| compound | symmetry | system | functional | result |
|---|---|---|---|---|
| Ba4SnGe3O12 | P1 | - | DFT (PBEsol) | bulk modulus 55 GPa |
| NiCoZrHf | #38 | +2% biaxial strain parallel to (001) | r2SCAN meta-GGA | lowest optical phonon at the zone centre (negative if imaginary) 111.1 cm⁻¹ |